Calculated properties

According to finite-field PBEsol, those unreacted O-H bonds that were held in place (11 per cell) around the step O-H* + SiMe3(NMe2) → O-SiMe3* + HNMe2 on alpha-quartz SiO₂(0001) carrying 9.7 geminal silanols per square nanometre (cell area 1.4 nm²) (remark: not checked against measurements; each bond is taken as a local mode) has a summed infrared intensity of their stretches (before the step, field normal to the surface) of 16 km/mol.

According to r2SCAN ΔSCF on r2SCAN+rVV10 geometries, a C atom (bonded to H and 2 C; one of 5 alike) of intact adsorbed aniline on surface-hydroxylated m-HfO₂(001) (7.6 OH_br/nm²) (θ = 0.95 nm⁻²) (remark: its lab check passed, but had no case like this) has a core-level C 1s binding energy (from the vacuum level of the adsorbate-free surface, calibrated to one measured line) of 289.86 eV.